Computed values

Task: estimate the DFT-r2SCAN result for boron replacing indium at the phosphorus core of the Lomer edge dislocation in InP (space group F4̄3m) (Burgers vector 1/2⟨110⟩, line along ⟨110⟩, glide plane (001), core structure: 5/7 ring, one defect per 16.7 Å of line) (remark: the crystal between the cell's cores is strongly sheared).
Answer: distance from B to its nearest atom (in the bulk, charge 0) 2.09 Å, Löwdin charge of B (in the bulk, charge 0) -0.35 e and relaxation volume (in the bulk, charge 0) -37.3 Å³

Task: estimate the DFT-PBEsol result for interstitial boron atom at the 1/2⟨110⟩ edge dislocation in Al (space group Fm3̄m) (1/2⟨110⟩(111) slip system, dislocation line along ⟨112⟩, one defect every 9.8 Å along the dislocation).
Answer: distance from B to its nearest atom (at the core) 2.14 Å, Löwdin charge of B (at the core) -0.94 e, distance of its best site from the core's centre 0.7 Å and excess Voronoi volume of its best site in the clean core 3.0 %

Task: estimate the DFT-PBEsol result for B_i at the 71° mixed 1/2⟨111⟩ dislocation in W (space group Im3̄m) (1/2⟨111⟩(110) slip system, dislocation line along ⟨111⟩, one defect every 8.2 Å along the dislocation).
Answer: distance from B to its nearest atom (at the core) 2.16 Å, Löwdin charge of B (at the core) -0.86 e, distance of its best site from the core's centre 1.5 Å and excess Voronoi volume of its best site in the clean core 7.0 %

Task: estimate the DFT-r2SCAN result for substitutional B on the Si site at the C core of the basal 90° Shockley partial dislocation in SiC (space group P6₃mc) (4H polytype, Burgers vector 1/3⟨1-100⟩, line along ⟨11-20⟩, glide plane (0001), core structure: glide set, with the double-period reconstruction, one defect per 12.3 Å of line).
Answer: distance from B to its nearest atom (in the bulk, charge -1) 1.76 Å and Löwdin charge of B (in the bulk, charge -1) 0.10 e